1. NiTe2 in Pa-3: PET-OMat-S (machine-learned potential) E_form -0.2 eV atom⁻¹ [measured: NiTe2 (P-3m1): formation enthalpy -21 kcal/mol (298 K)]
2. AlTe in R-3m: LDA (remark: doubtful: it includes the strain energy of another functional's geometry) E_form -0.3 eV atom⁻¹
3. BaInN in P4/nmm: GGA-PBEsol E_form -0.4 eV atom⁻¹
4. YSc3In2N6 in P2/m: r²SCAN+SOC E_form -1.4 eV atom⁻¹
5. MgBi2O6 in C2/m: HSE E_form -1.0 eV atom⁻¹
6. Tl2HfBr6 in C2/m: LDA (remark: doubtful: it includes the strain energy of another functional's geometry) E_form -1.5 eV atom⁻¹
7. BaCaAu2Ag2 in P-3m1: SevenNet-l3i5 (machine-learned potential) E_form -0.5 eV atom⁻¹
8. ZnInAsTe in R3m: GGA-PBEsol E_form -0.3 eV atom⁻¹
9. CaLaAg4 in Imm2: GGA-PBEsol E_form -0.3 eV atom⁻¹
10. WAgGa2 in P4/mmm: SCAN E_form 0.2 eV atom⁻¹
11. NaTlZnS2 in C2/m: LDA E_form -0.8 eV atom⁻¹
12. VCu3 in Pm-3m: rVV10 E_form 0.2 eV atom⁻¹